DFT results

Q: What does r2SCAN+rVV10 shifted to the HSE06 gap give for K$_{2}$P$_{3}$ (Fddd)?
A: The direct absorption at 589 nm is 25 per μm.